DFT results

EAM (force field) run on Mo3Ti [No. 225] finished: speed of sound (longitudinal, polycrystalline) = 6.286 km/s, S-wave velocity of the polycrystalline material = 3.404 km/s, Debye temperature from elastic constants = 448.4 K
SevenNet-0 (machine-learned potential) run on LiRhSbSc [No. 216] finished: speed of sound (longitudinal, polycrystalline) = 4.543 km/s, S-wave velocity of the polycrystalline material = 1.688 km/s, Debye temperature from elastic constants = 222.8 K